| Compound | Symmetry | System | Functional | Remark | Result |
|---|---|---|---|---|---|
| hexagonal titanium molybdenum selenide TiMoSe4 | P-6m2 | -1% uniaxial deformation along [0001] | PBE+rVV10L | doubtful | density of states within about 0.2 eV of the Fermi level 0.240 states/eV per atom |
| orthorhombic nickel indium bismuth antimonide Ni6In2BiSb | Pmm2 | (100) in-plane biaxial strain of +1% | r2SCAN meta-GGA | - | density of states within about 0.2 eV of the Fermi level 0.562 states/eV per atom; energy relative to the unstrained cell 1.815 meV/atom; mean in-plane stress, positive in tension 1.784 GPa |
| tetragonal indium arsenide InAs | P4/mmm | using the InSb cell parameters | r2SCAN meta-GGA | - | density of states within about 0.2 eV of the Fermi level 0.516 states/eV per atom |
| orthorhombic AlP3N4 | Pmm2 | - | DFT-LDA | - | density of states within about 0.2 eV of the Fermi level 0.280 states/eV per atom |